DFT results

According to binary-encounter-Bethe (BEB) theory on Hartree-Fock orbitals with an ωB97M-V threshold, gaseous AlCl2(OtBu) (name: (tert-butoxo)dichloroaluminium) (remark: not checked against measurements) has a total electron impact ionisation cross-section at 100 eV of 19.6 Å², a total electron impact ionisation cross-section at 200 eV of 15.5 Å², a total electron impact ionisation cross-section at 500 eV of 9.09 Å² and a total electron impact ionisation cross-section at 1000 eV of 5.50 Å².
At the binary-encounter-Bethe (BEB) theory on Hartree-Fock orbitals with an ωB97M-V threshold level, gaseous GeF4(SMe2) (name: (dimethyl sulfide)tetrafluorogermanium) (remark: not checked against measurements) shows a total electron impact ionisation cross-section at 100 eV of 14.0 Å², a total electron impact ionisation cross-section at 200 eV of 12.1 Å², a total electron impact ionisation cross-section at 500 eV of 7.59 Å² and a total electron impact ionisation cross-section at 1000 eV of 4.73 Å².